Calculated properties

## 3R-MoS2, sheet, 1-layer
HSE06@PBE results
remark: doubtful: the step to a band edge, which was taken from another method's bands, may not hold here
electron affinity: 3.67 eV
experiment: MoS2 (P63/mmc): electron affinity = 4 eV

## Cd2I3Cl, sheet
r²SCAN+D3(BJ) results
electron affinity: 3.94 eV

## InTe, sheet
DFT (r2SCAN) results
electron affinity: 3.77 eV

## hexagonal SiC [P63/mmc], (10-10) surface plane, 5.0 Å thick film
DFT-PBEsol results
electron affinity: 5.75 eV
experiment: SiC (4H, P63mc): electron affinity = 3.2 eV

## BaCdSbF [P4/nmm], (100) surface, 9.1 Å film
RPBE results
electron affinity: 2.19 eV

## monoclinic Hg6SeTe5 [Cm], (010) surface plane, 13.7 Å thick film
DFT-PBEsol results
electron affinity: 4.62 eV

## trigonal GaAlP2 [P3m1], (11-20) surface plane, 7.8 Å thick film
HSE06@PBE results
electron affinity: 3.51 eV

## Ge4STe3, sheet
DFT (LDA) results
remark: doubtful
electron affinity: 3.64 eV